r2SCAN with HSE06 band edges predicts that interstitial Zn (Znᵢ) in rhombohedral perovskite lanthanum aluminate (remark: a lower state may be missing) has a maximum stable charge state, q_max of 2 e and a lower end of the stable charge-state range of -1 e. DD-RSH-CAM predicts that a C atom occupying an Al lattice site (CAl) in ordered Ga₀.₇₅Al₀.₂₅P (space group P4̄3m, no. 215) (chemically ordered alloy) (remark: a further charge may be stable; this method missed its lab check) has a maximum stable charge state, q_max of 1 e and a lower end of the stable charge-state range of -1 e. DD-RSH-CAM predicts that Sr on Zn's site in MgZnSe2 (space group P-4m2) (an ordered alloy) has a maximum stable charge state, q_max of 2 e and a lower end of the stable charge-state range of 0.00 e. r2SCAN with HSE06 band edges gives a Rh atom occupying a Zn lattice site (RhZn) in ordered Mg₀.₂₅Zn₀.₇₅Se (space group P4̄3m, no. 215) (chemically ordered alloy) (remark: a charge may not be stable) a maximum stable charge state, q_max of 2 e. DD-RSH-CAM predicts that interstitial Mn in rutile GeO2 (space group P42/mnm) (remark: a lower state may be missing; a further charge may be stable; this method missed its lab check) has a maximum stable charge state, q_max of 5 e and a lower end of the stable charge-state range of 0.00 e. DD-RSH-CAM gives an I atom occupying a Sb lattice site (ISb) in indium antimonide (InSb) (remark: this method missed its lab check) a maximum stable charge state, q_max of 2 e and a lower end of the stable charge-state range of 0.00 e. r2SCAN with HSE06 band edges predicts that interstitial Pt in tetragonal BaTiO3 (space group P4mm) (remark: the perfect host is probably unstable at 0 K; a lower state may be missing; a further charge may be stable) has a maximum stable charge state, q_max of 4 e and a lower end of the stable charge-state range of 0.00 e. DD-RSH-CAM gives a S atom occupying a P lattice site (SP) in ordered In₀.₅Al₀.₅P (space group P4̄m2, no. 115) (remark: a further charge may be stable; this method missed its lab check) a maximum stable charge state, q_max of 1 e and a lower end of the stable charge-state range of -1 e.